NaHS (space group Cmme) was studied in r2SCAN+D3(BJ), where its density ρ equals 1.704 g/cm3, its average nearest-neighbor distance equals 1.826 angstrom, its lattice constant a equals 7.451 angstrom, its b-axis lattice constant equals 7.456 angstrom, its c-axis lattice parameter equals 3.934 angstrom and its avg. NN distance at the Na site (2 neighbors) equals 2.802 angstrom. As measured, NaHS (R-3m) has a density of 1.79 g/cm³ (298 K).

PdNi6Au3Sn2 (space group P-3m1) was studied in r²SCAN, where its density ρ equals 12.66 g/cm3, its average nearest-neighbor distance equals 2.598 angstrom, its lattice constant a equals 4.297 angstrom, its c-axis lattice parameter equals 10.56 angstrom and its first-shell ⟨d⟩ at the Au site equals 2.771 angstrom.